DFT results

Ge in Ia-3 / optB86b-vdW (remark: doubtful) / N(E) within ~0.4 eV of E$_F$ 0.190 states/eV per atom
hexagonal Sc$_2$In in #194, (11$\bar{2}$0) surface plane, 5.1 Å thin film / GGA-PBEsol (remark: doubtful: it includes the strain energy of another functional's geometry) / surface energy 1.2 J m⁻²